{"formula": "orthorhombic Mo2MnB3", "sg": "Cmcm", "xc": "DFT-r2SCAN", "ρ_calc [g/cm^3]": 7.86, "ΔE vs. competing phases [meV per atom]": 25, "cohesive energy (E_coh) [eV atom⁻¹]": 5.99, "DOS(EF) [per eV per atom]": 0.37}